Calculated properties

| Crystal | System | Theory | Remark | Result |
|---|---|---|---|---|
| Si(100)-(2×1) with 0.5 ML OH and 0.5 ML H (one of each on every dimer, OH all on one side of the row) | band of the O-H stretch of OH bonded to Si (one mode per cell) at the reacting site before the step O-H* + SiMe3(NMe2) → O-SiMe3* + HNMe2, 1.2 nm² cell | DFT (PBEsol) | - | harmonic wavenumber 3676 cm-1 |
| α-cristobalite SiO₂(101) surface with 4.9 single silanol groups per nm² | band of the antisymmetric C-H stretch of CH3 bonded to O (4 modes per cell) at the reacting site after the step O-H* + SiPh(OMe)3 → O-SiPh(OMe)2* + MeOH, 1.6 nm² cell | rev-vdW-DF2 | such values missed their lab check in r2SCAN+rVV10; the product may have lower forms | harmonic wavenumber (intensity-weighted mean) 3021 cm-1 |
| β-silicon nitride | vacancy–Mg complex (Vac_N–Mg_Si), charge -1, Cs symmetry, local vibrational mode: the 2nd highest of 2, mostly of atoms other than the defect's Mg | RPBE at r2SCAN's lattice | may lie within the host's longitudinal optical band | harmonic wavenumber 1172 cm-1 |